Computed values

1. a-InGaZnO4 (cooling rate 270 K/ps), Ga atom (bonded to 4 O; to 5 O without the defect; 3.19 Å from the defect) at interstitial H (charge -1; as H on metal; nearest metals Zn at 1.7 Å, In at 1.8 Å, Zn at 2.9 Å, Ga at 3.2 Å and In at 3.4 Å): r2SCAN (remark: such values missed their lab check; a learned potential made the glass; usually not the lowest form at this charge; includes a lasting rearrangement of the glass) quadrupole coupling C_Q of ⁷¹Ga -17.2 MHz, field-gradient asymmetry η 0.28
2. amorphous-phase Ga2O3, Ga atom (bonded to 5 O; 3.90 Å from the defect) at an O vacancy holding one H (charge -1; as H on metal; the missing O was bonded to 3 Ga; nearest metals Ga at 1.7 Å, Ga at 1.9 Å, Ga at 2.3 Å, Ga at 3.4 Å and Ga at 3.6 Å): r2SCAN (remark: such values missed their lab check; a learned potential made the glass; metals trap two of the electrons, and in HSE06 such forms are almost never as stable as charge +1) quadrupole coupling C_Q of ⁷¹Ga -24.5 MHz, field-gradient asymmetry η 0.44
3. amorphous InGaZnO_x (In/Ga/Zn molar ratio 1/3/2), Ga atom (bonded to 4 O; 3.45 Å from the defect) at an O vacancy holding two H (charge +2; as one H on metal and a hydroxyl; the missing O was bonded to 1 In, 1 Ga and 2 Zn; nearest metals Ga at 1.7 Å, Zn at 2.1 Å, Zn at 2.3 Å, In at 2.8 Å and Ga at 3.5 Å): r2SCAN (remark: such values missed their lab check; a learned potential made the glass) quadrupole coupling C_Q of ⁷¹Ga 18.6 MHz, field-gradient asymmetry η 0.33
4. amorphous InGaZnO_x (In/Ga/Zn molar ratio 1/2/1), Ga atom (bonded to 4 O at 1.80 to 1.86 Å), quenched, defect-free, sample ID 2: HSE06 on r²SCAN geometries (remark: such values missed their lab check; a learned potential made the glass) quadrupole coupling C_Q of ⁷¹Ga -12.7 MHz
5. amorphous InGaZnO_x (In/Ga/Zn molar ratio 1/4/1), Ga atom (bonded to 5 O; 3.99 Å from the defect) at interstitial H (charge -1; as a hydroxyl; nearest metals Ga at 2.6 Å, In at 2.7 Å, In at 2.8 Å, In at 2.9 Å and Zn at 2.9 Å): HSE06 on r²SCAN geometries (remark: such values missed their lab check; a learned potential made the glass; metals trap two of the electrons, and in HSE06 such forms are almost never as stable as charge +1; includes a lasting rearrangement of the glass) quadrupole coupling C_Q of ⁷¹Ga -21.2 MHz
6. amorphous In-Ga-Zn oxide (In:Ga:Zn = 2:2:1), Ga atom (bonded to 4 O at 1.87 to 1.90 Å), defect-free, quenched sample 2: r2SCAN (remark: such values missed their lab check; a learned potential made the glass) quadrupole coupling C_Q of ⁷¹Ga -16.5 MHz, field-gradient asymmetry η 0.33
7. amorphous In-Ga oxide (In:Ga = 3:1), Ga atom (bonded to 4 O; 3.18 Å from the defect) at interstitial H (charge -1; as H on metal; nearest metals In at 1.8 Å, In at 1.9 Å, Ga at 2.8 Å, Ga at 3.2 Å and In at 3.5 Å): LAK on r²SCAN geometries (remark: such values missed their lab check; a learned potential made the glass; usually not the lowest form at this charge) quadrupole coupling C_Q of ⁷¹Ga -20.0 MHz
8. a-GaZnO (Ga:Zn = 5:1), Ga atom (bonded to 4 O; 3.91 Å from the defect) at interstitial H (charge +1; as a hydroxyl; nearest metals Ga at 2.4 Å, Ga at 2.6 Å, Ga at 2.6 Å, Ga at 2.8 Å and Ga at 3.4 Å): HSE06 on r²SCAN geometries (remark: such values missed their lab check; a learned potential made the glass; includes a lasting rearrangement of the glass; the sign means little, as η is near 1) quadrupole coupling C_Q of ⁷¹Ga -15.3 MHz